According to DFT (r2SCAN), a Ga atom (bonded to 4 O; 2.37 Å from the defect) at interstitial H (charge -1; as a hydroxyl; nearest metals Ga at 2.4 Å, Zn at 2.7 Å, Ga at 2.8 Å, Zn at 2.8 Å and Zn at 3.0 Å) in amorphous InGaZnO_x (In/Ga/Zn molar ratio 3/1/1) (remark: such values missed their lab check; a learned potential made the glass; it may ionize in a larger cell; metals trap two of the electrons, and in HSE06 such forms are almost never as stable as charge +1; includes a lasting rearrangement of the glass) has a C_Q(⁷¹Ga) of 17.9 MHz and a ηQ of 0.28.

According to optB88-vdW//rev-vdW-DF2, the dissociation of adsorbed Ta(NH2)I to adsorbed TaI and NH2 on N-terminated ε-TaN(10-11) (remark: this method puts whole depositions too far uphill) has a reaction energy relative to isolated adsorbed species, without coadsorbate interactions of -0.09 eV.